DFT results

- Ca$_{2}$Sb$_{2}$O$_{2}$Se$_{3}$ (#12): r2SCAN a-axis length 12.98 Å, b-axis lattice constant 3.927 Å, unit-cell edge length c 9.209 Å, ρ$_{calc}$ 4.954 g/cc, mean NN distance 2.346 Å, conventional-cell β 122.2 °
- AuCu$_{5}$Sn$_{3}$Bi$_{3}$ (#156), neutral gold-on-copper antisite (Au$_\text{Cu}$) (site 1 of 5), 36-atom cell, from the pure elements: vdW-DF-C09 (remark: doubtful: it includes the strain energy of another functional's geometry) formation enthalpy -0.23 eV
- Zn3NiO4 (Cmmm): r²SCANh (remark: not the ground state) maximum site-projected spin moment 1.717 μB
- MgZn$_{5}$S$_{3}$Te$_{3}$ (#156): HSE12s theoretical largest spacing between adjacent energy levels near the Fermi level 1.207 eV, theoretical occupied-unoccupied gap 1.207 eV
- Cu$_{2}$ZnGeTe$_{4}$ (#82): HSE06 (remark: doubtful) theoretical largest spacing between adjacent energy levels near the Fermi level 0.695 eV
- In2CrTeO8 (Cmmm, #65): r²SCAN+rVV10 (remark: doubtful: it includes the strain energy of another functional's geometry) formation energy from the elements -1.71 eV atom⁻¹
- Co$_{4}$PtNi$_{4}$ (#139): BEEF-vdW density of states N(E) averaged over approximately E$_{F}$ ± 0.4 eV 1.073 states/eV per atom, spin polarisation near the Fermi level -63.00 %, maximum site-projected spin moment 1.715 μB
- LiCa$_{2}$TcH$_{6}$ (#225), molybdenum atom occupying a technetium lattice site (Mo$_\text{Tc}$), 1 in 4: TASK total magnetic moment per cell 1 μB, maximum site-projected spin moment 0.793 μB
- Ni5Ge (Cmme), (110) surface, 8.1 Å film: BEEF-vdW (remark: doubtful: it includes the strain energy of another functional's geometry) surface energy 1.62 J/m2
- Zr$_{6}$In$_{4}$AlGa (#139): TM formation energy from the elements -0.47 eV atom⁻¹
- MnPt2Ag (P4/mmm), neutral Ag-on-Mn antisite, 32-atom cell, from the pure elements: r2SCAN formation enthalpy 1.81 eV
- BaCo$_{2}$Ga$_{5}$(010) (#71), 17.2 Å film: r2SCAN electron work function 3.76 eV
- KYSiSe$_{2}$S$_{2}$ (#4): PBEsol (remark: doubtful) m$_{e}$* 1.25 m₀
- OsOCl$_{2}$ (#71): HSE06+D3(BJ) theoretical energy gap 0.00 eV
- Sc$_{5}$RhIn$_{4}$(101) (#123), 12.5 Å film: HSE06 theoretical energy gap 0.00 eV
- RbAuCl$_{4}$ (#15), selenium atom occupying a chlorine lattice site (Se$_\text{Cl}$) (4-fold site), 1 in 24: PBEsol total magnetic moment per cell 1 μB, maximum site-projected spin moment 0.501 μB
- Sc8RuCu2 (C2/m), (110) surface, 8.9 Å film: HSE06 theoretical energy gap 0.00 eV
- LaCuOTe (#129), neutral oxygen vacancy (V$_\text{O}$), 32-atom cell, from the pure elements: PBEsol formation enthalpy 6.25 eV
- In$_{2}$AlPSb$_{2}$ (#119), germanium atom occupying an aluminum lattice site (Ge$_\text{Al}$), 1 in 5: LDA (remark: doubtful) substitutional energy 1.05 eV
- SrAl$_{2}$O$_{4}$ (#40), nitrogen atom occupying an oxygen lattice site (N$_\text{O}$) (site 1 of 3), 12.5% N: AM05 total magnetic moment per cell 1 μB, maximum site-projected spin moment 0.673 μB
- Sc$_{4}$CP$_{2}$(100) (#55), 12.9 Å film: PBEsol electron work function 3.60 eV
- TlCuF$_{3}$ (#140), neutral copper vacancy (V$_\text{Cu}$), 30-atom cell: r²SCAN+SOC (remark: doubtful: the average over energy may be far from the value at the Fermi level itself, and can even change the other way) density of states N(E) averaged over approximately E$_{F}$ ± 0.4 eV 0.315 states/eV per atom
- HgZnO$_{2}$(11$\bar{2}$0) (#166), 9.6 Å film: HSE06 IP 6.41 eV
- Ir$_{3}$Cu$_{4}$Al$_{3}$(100) (#10), 11.3 Å film: r2SCAN electron work function 4.59 eV
- Ni$_{5}$SiSe$_{2}$, neutral nickel-on-selenium antisite (Ni$_\text{Se}$) in a sheet, 32-atom cell: SCAN+rVV10 (remark: doubtful) electron work function 4.54 eV
- Rb$_{6}$Ag$_{3}$Cr$_{3}$Se$_{2}$Cl$_{16}$ (#1), middle pair: r2SCAN minimum distance between the two selenium atoms 2.858 Å
- Mo$_{3}$RuCo$_{2}$Si$_{3}$(11$\bar{2}$0) (#156), 5.9 Å film: HSE06 theoretical energy gap 0.00 eV
- Ba$_{2}$Pt$_{3}$Cu (#166): r²SCAN+SOC density of states N(E) averaged over approximately E$_{F}$ ± 0.4 eV 0.427 states/eV per atom
- Mg$_{2}$Ir$_{3}$Zn$_{3}$ (#38): r²SCAN-L density of states N(E) averaged over approximately E$_{F}$ ± 0.4 eV 0.529 states/eV per atom
- NbSi$_{2}$C$_{3}$(100) (#44), 9.4 Å film: vdW-DF-cx (remark: doubtful: it includes the strain energy of another functional's geometry) surface energy 2.22 J/m2
- La$_{2}$RhAs$_{2}$(11$\bar{2}$0) (#194), 8.5 Å film: PET-MAD-S 1.6 (machine-learned potential) surface energy 1.11 J/m2
- YGe (Pnma), Sb substituting for Ge, 1 in 16: SOGGA (remark: doubtful: it includes the strain energy of another functional's geometry) substitutional energy 0.27 eV